formula; system; functional; remark; lowest segregation energy, referenced to a substitutional site in bulk W (negative values favour segregation) [eV]
Re at the Σ5 (210)[001] symmetric tilt grain boundary in bcc W; one solute atom per 0.90 nm²; r2SCAN; this method missed its lab check; -0.57